Computed values

Crystal  Space group  System  Method  Result
Hf₂Ru₃Al  P4/mmm  99Ru Mössbauer effect  r2SCAN  ⟨δ⟩ relative to Ru metal -0.22 mm/s
copper(I) dichromate (Cu₂Cr₂O₇)  Fdd2  -  r2SCAN+U  a-axis hole mass m_h,a 1.1 m_e; c-axis hole effective mass 2.5 m_e; b-axis hole effective mass 11 m_e